## NiCuO2 (C2/m), -1% (001) biaxial strain
GGA-PBEsol results
lowest optical phonon at the zone centre (negative if imaginary): 121.9 cm⁻¹

## ordered Cd0.75Hg0.25S (R3m)
r²SCAN results
lowest optical phonon at the zone centre (negative if imaginary): 23.37 cm⁻¹
lattice thermal conductivity across the c axis at 300 K: 2.997 W/(m K)

## AgBa2P (R-3m)
HSE results
lowest optical phonon at the zone centre (negative if imaginary): 48.74 cm⁻¹

## AuPS2 (Cm), uniaxially strained by +1.6% along [001]
rVV10 results
lowest optical phonon at the zone centre (negative if imaginary): 83.88 cm⁻¹

## PtTiSi (F-43m), +0.5% (001) biaxial strain
r²SCAN results
lowest optical phonon at the zone centre (negative if imaginary): 254.2 cm⁻¹
mean lattice thermal conductivity at 300 K: 28.16 W/(m K)
lattice thermal conductivity across the c axis at 300 K: 27.89 W/(m K)
lattice thermal conductivity along the c axis at 300 K: 28.72 W/(m K)
mean lattice thermal conductivity at 300 K with a single isotope of each element: 29.51 W/(m K)

## MnSbO2I (P21/m)
r²SCAN results
remark: not the ground state
lowest optical phonon at the zone centre (negative if imaginary): 39.68 cm⁻¹

## HfBaLi2O4 (I-42m), cell parameters taken from Li2BaTiO4
HSE results
lowest optical phonon at the zone centre (negative if imaginary): 136.3 cm⁻¹

## AgRhSr2 (P4/mmm)
PET-OMAD-S (machine-learned potential) results
lowest optical phonon at the zone centre (negative if imaginary): 77.86 cm⁻¹

## AuCuPb2O4 (P4/mmm), cell parameters taken from Ba2CuAuO4
r²SCAN results
lowest optical phonon at the zone centre (negative if imaginary): -91.99 cm⁻¹

## BiScSr2O6 (R-3)
GGA-PBEsol results
lowest optical phonon at the zone centre (negative if imaginary): -41.37 cm⁻¹
mean electronic relative permittivity: 4.913
long-wavelength refractive index (mean over directions): 2.217
birefringence (extraordinary less ordinary index): -0.023

## Y3Sc2InN6 (P4/mmm)
PET-MAD-S 1.6 (machine-learned potential) results
lowest optical phonon at the zone centre (negative if imaginary): 89.19 cm⁻¹

## Zn4MgS3Te2 (Imm2), +2% [100] uniaxial strain, lateral dimensions fixed
GGA-PBEsol results
lowest optical phonon at the zone centre (negative if imaginary): 39.53 cm⁻¹

## MoTiGe2Si2 (Amm2), +2% [001] uniaxial strain, lateral dimensions fixed
GGA-PBEsol results
lowest optical phonon at the zone centre (negative if imaginary): 133.7 cm⁻¹

## GaAg3Eu (I4mm)
HSE results
remark: doubtful: it relaxed to a cell whose proportions differ from the given one's by over 8%
lowest optical phonon at the zone centre (negative if imaginary): 48.34 cm⁻¹

## BiCa2Sb2 (Immm), +2.4% (100) biaxial strain
r²SCAN results
lowest optical phonon at the zone centre (negative if imaginary): 59.54 cm⁻¹

## Rh2Ti2AsP (P-4m2), cell parameters taken from Zr2Rh2AsP
GGA-PBEsol results
lowest optical phonon at the zone centre (negative if imaginary): 123.5 cm⁻¹

## Ga2In2BN5 (I-4m2)
MACE-MPA-0 (machine-learned potential) results
lowest optical phonon at the zone centre (negative if imaginary): -367.3 cm⁻¹

## Y6P3TeS2 (C2/m), [100], [010] shear strain component = +3.38%
PET-OMAD-S (machine-learned potential) results
lowest optical phonon at the zone centre (negative if imaginary): 99.75 cm⁻¹

## B20 CoSi (P213)
r²SCAN results
lowest optical phonon at the zone centre (negative if imaginary): 204.8 cm⁻¹

## Li2LaAlO4 (I-42m), +1.6% biaxial strain in the (110) plane
GGA-PBEsol results
lowest optical phonon at the zone centre (negative if imaginary): 164.8 cm⁻¹
mean electronic relative permittivity: 3.836
long-wavelength refractive index (mean over directions): 1.959

## Li2MgSiSe4 (I-4)
HSE results
lowest optical phonon at the zone centre (negative if imaginary): 71.41 cm⁻¹

## stannite Cu2HgGeS4 (I-42m)
GGA-PBEsol results
lowest optical phonon at the zone centre (negative if imaginary): 44.63 cm⁻¹
mean lattice thermal conductivity at 300 K: 2.402 W/(m K)
lattice thermal conductivity across the c axis at 300 K: 2.705 W/(m K)
mean lattice thermal conductivity at 300 K with a single isotope of each element: 2.422 W/(m K)

## PtLaSb (P63mc)
GGA-PBEsol results
lowest optical phonon at the zone centre (negative if imaginary): 60.31 cm⁻¹

## Ga4CN2O (I-42m), cell parameters taken from Al4CN2O
r²SCAN+D4 results
lowest optical phonon at the zone centre (negative if imaginary): 175.6 cm⁻¹
mean electronic relative permittivity: 5.442
long-wavelength refractive index (mean over directions): 2.333
birefringence (extraordinary less ordinary index): -0.001